Q: What does HSE06 ΔSCF on r2SCAN+rVV10 geometries give for a C atom (in C8H24N4O3Ta; bonded to 2 H, N and O) of the adsorbed product of the step O-Ta(NMe2)4* + O3 → O-Ta(NMe2)3(NMeCH2-OOOH)* (earlier: Ta(NMe2)5 binds at O-H and loses NMe2 as HNMe2) on (101) surface of α-cristobalite SiO2 with a single-silanol density of 4.9 nm⁻² (coverage 0.61 per nm²) (remark: not checked against measurements; the product may have lower forms)?
A: The core-level C 1s binding-energy shift (relative to C bonded to 3 H and N in gaseous Ta(NMe2)5) is 1.71 eV.